Simulation summary

With HSE, we obtain for Sb3O4F7 [P21/m] a calculated band gap Eg of 3.2 eV.
With r²SCAN, we obtain for V2Mo2O11 [P-1] a K0 of 82 GPa.
With r²SCAN, we obtain for Dion–Jacobson layered perovskite potassium calcium niobate [P21/m] a heat of formation of -3.1 eV/atom.
With the study of adsorption in BEEF-vdW (on RPBE's structures), we obtain for the (11-22) surface of PdBi [P63/mmc] (slab: large) a BEEF-vdW ensemble uncertainty in the H adsorption energy of 0.10 eV, a Bayesian error estimate for the CO adsorption energy (BEEF-vdW) of 0.13 eV and a BEEF-vdW ensemble spread of the difference between the H* and CO* binding energies of 0.10 eV.
Calculations on Li4UO5 [I4/m] with HSE yield a calculated band gap Eg of 4.0 eV.
With r²SCAN, we obtain for the (0001) face of Rh4Pd2Pt [R-3m] an Ead (intact H2, r2SCAN) of -0.20 eV.
Calculations on the (001) face of Hf2CuZnGe2 [Immm] (slab: large) with r²SCAN yield a ΔE_H* (r2SCAN) of -0.21 eV.
With r²SCAN, we obtain for Mo36N19 [Cm] a V/N of 12 Å^3/atom.
Calculations on scheelite strontium tungstate with HSE yield a calculated band gap Eg of 6.2 eV.
With r2SCAN+rVV10, we obtain for Mg32OTe31 [P-43m] a net magnetic moment μ of 0.0 μ_B/atom.
With r²SCAN, we obtain for Ba5Sn2O9 [C2] a heat of formation of -2.6 eV/atom.
Calculations on Mn2Sc3AlO8 [P213] with r2SCAN+U yield a calculated minimum vertical gap between the valence and conduction bands of 2.85 eV.
With r²SCAN, we obtain for interstitial H in RuIrTe4 [P21/c] an interstitial hydrogen binding energy of -0.87 eV, a ΔV on adding one H atom of 3.2 Å³ and a total magnetic moment of the cell with one extra H atom relative to the pristine cell of 0.00 μB.
Calculations on TaNCl2 [C2/m] with r2SCAN+rVV10 yield a calculated band gap Eg of 2.5 eV.
Calculations on the (20-1) face of Mg3NiGa3 [C2/m] with RPBE yield an E_ads of OH (RPBE) of -0.87 eV, a DFT-RPBE adsorption energy E_ads of Cl of -1.51 eV and an E_ads(Cl) − E_ads(OH) (RPBE) of -0.64 eV.
Calculations on BiCdO2I [P4mm] with r2SCAN+D4 yield a K0 of 57 GPa.
Calculations on the (0001) surface of Zr21Si6C6N22 [P-3m1] with r²SCAN yield a γ_surf of 3.1 J/m^2.
Calculations on GaSbSe [Pbam] with HSE yield a calculated minimum vertical gap between the valence and conduction bands of 1.77 eV and a calculated Eg (with SOC) of 1.61 eV.
Calculations on Li3Ca2PN4 [P21/m] with r²SCAN yield a net magnetic moment μ of 0.0 μ_B/atom.
With r²SCAN, we obtain for the (11-1) face of Sr11CaGdBi11Cu12S36 [Pm] a γ_surf of 0.5 J/m^2.
Calculations on CaSiN2 [P212121] with DD-r2SCANH yield a DD-r2SCANH minimum direct gap minus fundamental gap of 0.00 eV.
With r²SCAN, we obtain for KNiIn4 [Cmcm] a density ρ of 6.40 g cm⁻³, a signed distance to the hull of all other phases (positive above) of 98 meV atom⁻¹, a cohesive energy of the solid of 2.67 eV/atom and a N(EF) of 0.42 per eV per atom.
With r²SCAN, we obtain for In4GeS4 [Pa-3] a K0 of 33 GPa.
With r2SCAN+rVV10, we obtain for dicalcium stannide [Pnma] a heat of formation of -0.8 eV/atom.